DFT results

According to DFT (PBEsol), the band of the O-H stretch of OH bonded to Zn (one mode per cell) at the reacting site before the step Zn-O-H* + HfCl4 → Zn-O-HfCl3* + HCl (earlier: ZnMe2 binds at O-H and loses Me as CH4, then H2O replaces the grafted group's Me with OH, releasing CH4) on α-cristobalite SiO₂(101) slab bearing 4.9 single silanols (≡Si-OH) per square nanometer of surface (A_cell = 1.6 nm²) (remark: not checked against measurements) has a per-cell infrared absorption intensity for light polarized normal to the surface of 4.5 km/mol.
At the r2SCAN+rVV10 level, the band of the antisymmetric Ga-Cl stretch of Cl bonded to Ga (one mode per cell) at the reacting site after the step GaCl3(g) → GaCl2* + Cl* (at two bonded surface atoms (bare Si and bare Si)) on Si(110) covered with hydrogen except at the reacting site (A_cell = 1.3 nm²) (remark: not checked against measurements; the product may have lower forms) shows a per-cell infrared absorption intensity for light polarized normal to the surface of 1.3 km/mol.